r²SCAN run on Mg at the symmetric [1-210] tilt grain boundary with (10-11) boundary plane in hcp Ru, X_Ru substitutional at the GB, distance to GB plane 2.3 Å, one X atom per 0.66 nm² (remark: this method missed its lab check) finished: segregation energy from a substitutional site in bulk Ru (negative if bound) = -0.28 eV
binary-encounter-Bethe (BEB) theory on Hartree-Fock orbitals with an ωB97M-V threshold run on gaseous ScH2(OH), name: dihydrido(hydroxo)scandium (remark: not checked against measurements; Hartree-Fock's electronic state may differ from DFT's) finished: total electron-impact ionization cross section at 70 eV = 6.54 Å², total electron-impact ionization cross section at 100 eV = 6.32 Å², total electron-impact ionization cross section at 200 eV = 5.04 Å², total electron-impact ionization cross section at 500 eV = 3.00 Å², total electron-impact ionization cross section at 1000 eV = 1.83 Å²